Calculated properties

At the r²SCAN+U level, Ce2YbHfO6 (P2_1/c) shows an E_form of -3.8 eV atom⁻¹.